Computed values

revTPSS predicts that LiNbCl6 in R-3 (remark: doubtful: it includes the strain energy of another functional's geometry) has a heat of formation of -1.4 eV per atom. PET-OMAD-S (machine-learned potential) gives trigonal Pb4SeTe3 in P3m1, trigonal (remark: doubtful) a heat of formation of -0.3 eV per atom. DFT (PBEsol) predicts that Ni2PF in R-3m has a heat of formation of -0.7 eV per atom. DFT (PBEsol) gives tetragonal AlSnTe2 in P4/mmm, tetragonal a heat of formation of -0.2 eV per atom. revPBE predicts that ScInN2 in P-4m2 has a heat of formation of -0.8 eV per atom. MACE-MPA-0 (machine-learned potential) gives rhombohedral Mg2Zn3Se5 in R3m, rhombohedral a heat of formation of -0.9 eV per atom. r2SCAN meta-GGA gives tetragonal Hf2CoCu in P4/mmm, tetragonal a heat of formation of -0.2 eV per atom. DFT-LDA gives TiN in P63/mmc a heat of formation of -2.3 eV per atom. In the lab, TiN (Fm-3m) shows a formation enthalpy of -337.6 kJ/mol, or -1.749 eV/atom (298.15 K). DFT (PBEsol) gives orthorhombic SiO2 in C2221, orthorhombic (remark: doubtful: it includes the strain energy of another functional's geometry) a heat of formation of -2.9 eV per atom. Experimentally, SiO2 (alpha quartz, P3121) has a formation enthalpy of -910.94 kJ/mol. SevenNet-0 (machine-learned potential) gives tetragonal Ba3ZrSn2O9 in P4/mmm, tetragonal a heat of formation of -2.6 eV per atom. PET-OMat-S (machine-learned potential) gives trigonal Ge2ScGaSe5 in P3m1, trigonal (remark: doubtful: it includes the strain energy of another functional's geometry) a heat of formation of -0.7 eV per atom. DFT (PBEsol) gives rhombohedral GdGaO3 in R3c, rhombohedral a heat of formation of -2.8 eV per atom. PET-OMat-S (machine-learned potential) predicts that orthorhombic TiSi3C4 in Pmm2, orthorhombic (remark: doubtful: it includes the strain energy of another functional's geometry) has a heat of formation of 0.5 eV per atom. DFT (PBE) gives GaC6 in P6/mmm a heat of formation of 0.1 eV per atom. DFT (PBE) predicts that YSc2AlN4 in I-4m2 (remark: doubtful: it includes the strain energy of another functional's geometry) has a heat of formation of -1.6 eV per atom. r2SCAN meta-GGA predicts that cubic CSiO4 in F-43m, cubic (remark: doubtful: it includes the strain energy of another functional's geometry) has a heat of formation of -1.7 eV per atom. AM05 predicts that monoclinic PdNi3Ge2Si2 in Pm, monoclinic (remark: doubtful: it includes the strain energy of another functional's geometry) has a heat of formation of -0.4 eV per atom. PET-OMat-S (machine-learned potential) gives trigonal Al2NP in P3m1, trigonal (remark: doubtful: it includes the strain energy of another functional's geometry) a heat of formation of -0.5 eV per atom. r²SCAN+D3(BJ) gives hexagonal InGaS2 in P63mc, hexagonal a heat of formation of -0.7 eV per atom. DFT (PBE) gives orthorhombic Y2Sc3Ga2N7 in Imm2, orthorhombic a heat of formation of -1.2 eV per atom. DFT-LDA predicts that rhombohedral Ru2NiAgAl4 in R-3m, rhombohedral has a heat of formation of -0.5 eV per atom. rVV10 gives hexagonal WTi3Te8 in P-6m2, hexagonal a heat of formation of -0.4 eV per atom. SevenNet-l3i5 (machine-learned potential) predicts that monoclinic PtRu3SiGe3 in Pm, monoclinic has a heat of formation of -0.4 eV per atom. PBE+U gives monoclinic LiMgMnF6 in C2/c, monoclinic a heat of formation of -3.2 eV per atom.